With PET-MAD-S 1.6 (machine-learned potential), we obtain for FrK3F4 in Cmmm a mean atomic volume of 22.2 A^3/atom.
With MACE-MPA-0 (machine-learned potential), we obtain for Nb2RuAl3 in P63/mmc a softest optical mode frequency at q = 0 (negative if unstable) of 72.85 cm^-1.